DFT results

| formula | case | method | remark | reaction energy for defect passivation using H2 molecules as source or sink of atoms, Fermi level at the middle of the amorphous InGaZnO4 band gap (exothermic negative) [eV] |
|---|---|---|---|---|
| missing O atom with H added, near the boundary of amorphous SiO2 on amorphous InGaZnO4 (model 2) | z = 5.7 Å into amorphous SiO2, with z = 0 at interface 2 | DFT-HSE06 | one site in one model; the passivant doesn't stay bonded at the defect; its depth differs with its charge; not checked against measurements | -1.30 |